First-principles data

formula; space group; system; functional; remark; share of the mode's kinetic energy (on an N 1.85 Å from the defect's Al)
wurtzite GaN; P63mc; Al on Ga's site next to interstitial Be, charge +2, Cs symmetry, local vibrational mode: the 5th highest of 10 found about its light atoms, in a phonon gap; r2SCAN; further local modes may be missing; 0.02